Formula  Symmetry  Method  Result
monoclinic Sb$_2$SiS$_5$  Cc, No. 9  r²SCAN+rVV10  cell volume per atom 28 Å³ per atom
GaSnNO4  Pmn21  r²SCAN+rVV10  ΔE$_f$ -1.6 eV/atom